formula	case	method	remark	minimum F–W bond distance to the substrate [Å]	maximum F–W bond distance to the substrate [Å]	Δz above the uppermost heavy atom of the adsorbate-free surface [Å]
bare W(110) surface	F atom (bonded to 3 W of the surface; one of 2 alike) of reacted NF3 (split into N (on W) and 3 × F (on W)), surface coverage 0.88 nm⁻²	r²SCAN+rVV10	other products may be lower	2.12	2.31	1.5